DFT results

Compound	Symmetry	Method	Remark	net magnetization [Bohr magnetons per atom]
TbCu₂Ga₂	P4/nmm, no. 129	DFT-r2SCAN	4f moments left out	0.00
ZrGeO₄	I4₁/amd, no. 141	DFT-HSE06	-	0.00
TiCuAl	Imma, no. 74	DFT-r2SCAN	-	0.44
Mg₃Hg₁₂RuS₁₆	Fmm2, no. 42	r²SCAN+rVV10	-	0.00
ZnB₂C₈N₈	P3̄m1, no. 164	r²SCAN+rVV10	-	0.00
ordered AuIn₀.₅Al₀.₅Se₂	I4̄, no. 82	r²SCAN+rVV10	-	0.00
SrLaMgRuO₆	P2₁, no. 4	DFT-r2SCAN	-	0.00
ordered Hg₀.₄Cd₀.₄Zn₀.₂Se	C2, no. 5	DFT-r2SCAN	-	0.00
Er₂CuGa₃	P3m1, no. 156	DFT-r2SCAN	4f moments left out	0.00
Ta₄Ga₂N	Pbam, no. 55	r²SCAN+rVV10	-	0.00
GeSe₃	P2₁/m, no. 11	optB86b-vdW	-	0.00
Ga₈RuTa₇F₄₈	P1, no. 1	DFT-r2SCAN	the magnetic order is undecided	0.05